DFT results

| Formula | Symmetry | Case | Theory | Remark | Result |
|---|---|---|---|---|---|
| S₆Sn₅Te₄ | P3m1 | -1.6% isotropic strain within the (0001) plane | r2SCAN+D3(BJ) | doubtful | E_strained − E_unstrained 4.991 meV atom⁻¹ |
| O₆Pb₂SnTi | P4/mmm | - | r²SCAN | doubtful | effective mass of electrons 0.77 m_0 |
| CoSi₂WZr | I4̄m2 | - | LDA | - | net magnetic moment μ 0.20 μB per atom |
| Bi7SbSe12 | Pm | - | PET-OMAD-S+D3(BJ) (machine-learned potential) | - | E_f -0.36 eV per atom |